Simulation summary

We ran DFT (r2SCAN) on Ca₂VO₄ (calcium vanadium oxide) (space group I4/mmm) and found that its minimum plasma energy over polarizations is 0.44 eV, its intermediate principal plasma energy normalized to the largest is 1, its total solar absorptance of a smooth, flat surface is 74 %, its daylight transmittance at a film thickness of 10 nm is 92 %, its plasmonic quality factor −ε1/ε2 at 633 nm is 0.00 and its R at 633 nm is 11 %.
When LuAlSi (lutetium aluminum silicide) (space group Cmcm) is calculated with DFT (r2SCAN), the volume per atom is 18.4 Å³ per atom.
We ran r²SCAN+rVV10 on olivine-type Mg₂SiSe₄ and found that its elastic shear modulus is 27 GPa and its elastic modulus (E) is 70 GPa.
When breyite (CaSiO3) (space group P-1) is calculated with r²SCAN+rVV10, the bulk modulus B0 is 87 GPa. Measurements on CaSiO3 (perovskite, Pm-3m) find a bulk modulus of 246 GPa (from high-pressure compression data, K0' = 4, not quenchable).
When gahnite (Al₂ZnO₄) is calculated with r²SCANh, of the electrons alone, at long wavelengths, the Δn is 0.000 and the optical refractive index is 1.770. Experimentally, it has a refractive index of 1.805 (spinel, at 589 nm).
When CoPd₅ intermetallic (space group Cmmm) is calculated with DFT (r2SCAN), the max. atomic moment is 2.36 μB, the magnetization is 0.53 T, the absolute spin polarisation at the Fermi level is 53 % and the energy gain of the FM state over the most stable alternative spin configuration is 61 meV per magnetic atom.
We ran DFT (r2SCAN) on the (201) surface plane of TaNb₂B₂ (tantalum niobium boride) (space group P4/mbm) and found that its vacuum work function is 4.31 eV.
When Ti₅BSb₃ (space group P6₃/mcm) is calculated with DFT (r2SCAN), the volume per atom is 16.8 Å³ per atom.